{"compound": "gaseous Ru(NH2)", "system": "name: amidoruthenium", "method": "B2GP-PLYP-D3(BJ)//ωB97X-D3(BJ)", "remark": "not checked against measurements; a ground state's spin is unsure", "adiabatic electron affinity (EA_a) [eV]": 0.69, "first VDE of the corresponding monoanion [eV]": 0.71}
{"compound": "gaseous SiH2F2", "system": "name: difluorosilane", "method": "B2GP-PLYP-D3(BJ)//ωB97X-D3(BJ)", "remark": "the ion is at best metastable", "adiabatic electron affinity (EA_a) [eV]": -0.90}
{"compound": "gaseous SiH3Br", "system": "name: bromosilane", "method": "r²SCAN-D4//ωB97X-D3(BJ)", "remark": "not checked against measurements; the ion is at best metastable", "adiabatic electron affinity (EA_a) [eV]": 0.18, "first VDE of the corresponding monoanion [eV]": 2.08}
{"compound": "gaseous SiH2FI", "system": "name: fluoroiodosilane", "method": "ωB97M-V//ωB97X-D3(BJ)", "remark": "not checked against measurements", "adiabatic electron affinity (EA_a) [eV]": 0.42, "first VDE of the corresponding monoanion [eV]": 2.36}
{"compound": "gaseous As(NCO)2", "system": "name: bis(isocyanato)arsenic", "method": "ωB97M-V//ωB97X-D3(BJ)", "remark": "not checked against measurements", "adiabatic electron affinity (EA_a) [eV]": 1.92}
{"compound": "gaseous N(OH)", "system": "name: hydroxonitrogen", "method": "PBE0-D3(BJ)//ωB97X-D3(BJ)", "remark": "not checked against measurements; more diffuse functions might bind the anion more; the ion is at best metastable", "adiabatic electron affinity (EA_a) [eV]": -0.32, "first VDE of the corresponding monoanion [eV]": -0.07}
{"compound": "gaseous RhCp(C2H4)2", "system": "name: (cyclopentadienyl)bis(ethylene)rhodium", "method": "ωB97M-V//ωB97X-D3(BJ)", "remark": "not checked against measurements; the ion is at best metastable", "adiabatic electron affinity (EA_a) [eV]": -0.10, "first VDE of the corresponding monoanion [eV]": 0.56}
{"compound": "gaseous La(SH)2", "system": "name: bis(sulfanyl)lanthanum", "method": "r²SCAN-D4//ωB97X-D3(BJ)", "remark": "not checked against measurements; a ground state's spin is unsure", "adiabatic electron affinity (EA_a) [eV]": 0.94, "first VDE of the corresponding monoanion [eV]": 1.04}
{"compound": "gaseous CF3OO", "system": "name: trifluoromethylperoxyl radical", "method": "B2GP-PLYP-D3(BJ)//ωB97X-D3(BJ)", "adiabatic electron affinity (EA_a) [eV]": 2.44}
{"compound": "gaseous BH(NMe2)", "system": "name: (dimethylamido)hydridoboron", "method": "r²SCAN-D4//ωB97X-D3(BJ)", "remark": "not checked against measurements; the ion is at best metastable", "adiabatic electron affinity (EA_a) [eV]": -0.26, "first VDE of the corresponding monoanion [eV]": -0.04}
{"compound": "gaseous NbMe2", "system": "name: dimethylniobium", "method": "PBE0-D3(BJ)//ωB97X-D3(BJ)", "remark": "not checked against measurements; a ground state's spin is unsure", "adiabatic electron affinity (EA_a) [eV]": 0.65, "first VDE of the corresponding monoanion [eV]": 0.82}
{"compound": "gaseous CoCp(CO)2", "system": "name: dicarbonyl(cyclopentadienyl)cobalt", "method": "PBE0-D3(BJ)//ωB97X-D3(BJ)", "remark": "not checked against measurements; the double hybrid and the other functionals disagree", "adiabatic electron affinity (EA_a) [eV]": 0.63, "first VDE of the corresponding monoanion [eV]": 1.21}
{"compound": "gaseous C6H5Cl", "system": "name: chlorobenzene", "method": "PBE0-D3(BJ)//ωB97X-D3(BJ)", "remark": "not checked against measurements; the ion is at best metastable", "adiabatic electron affinity with substantial bond lengthening in the anion [eV]": -0.31, "anion vertical detachment energy (anion greatly stretched) [eV]": 2.47}
{"compound": "gaseous HfMe(NMe2)", "system": "name: (dimethylamido)(methyl)hafnium", "method": "B2GP-PLYP-D3(BJ)//ωB97X-D3(BJ)", "remark": "not checked against measurements; the spin-orbit correction may lower a closed shell slightly too much; more diffuse functions might bind the anion more", "adiabatic electron affinity (EA_a) [eV]": 0.12}
{"compound": "gaseous ZnEt(OH)", "system": "name: ethyl(hydroxo)zinc", "method": "r²SCAN-D4//ωB97X-D3(BJ)", "remark": "not checked against measurements; the ion is at best metastable", "adiabatic electron affinity (EA_a) [eV]": -0.10, "first VDE of the corresponding monoanion [eV]": 0.48}
{"compound": "gaseous SH", "system": "name: sulfanyl radical", "method": "B2GP-PLYP-D3(BJ)//ωB97X-D3(BJ)", "adiabatic electron affinity (EA_a) [eV]": 2.18}